DFT results

## amorphous InGaZnO4 (cooled at 3 K/ps), O atom (bonded to 2 In and 1 Ga; 2.83 Å from the defect) at an O vacancy (charge +2; the missing O was bonded to 1 In and 2 Ga; nearest metals Ga at 2.4 Å, Zn at 2.7 Å, Ga at 2.7 Å, In at 2.8 Å and Zn at 2.8 Å)
LAK on r2SCAN geometries results
remark: such values missed their lab check; a learned potential made the glass
oxygen-17 quadrupolar coupling C_Q: 5.17 MHz